Simulation summary

With PBEsol, we obtain for a (001) slab of Ca2CuO3 (thickness ~12 Å, Sr replacing the outermost Ca atoms) a work function of 2.1 eV.
With PBE, we obtain for an ultrathin sheet of TaMoSe4 [Cm, monoclinic] (2-layer) a work function of 5.4 eV.